Calculated properties

ordered MgSn0.5Si0.5O3 (space group R3) by rigid-ion Morse (force field) => bulk modulus B0 163 GPa
YCr2Ga3 (space group P6/mmm) by DFT (PBE) => magnetic moment per atom 0.0 Bohr magnetons per atom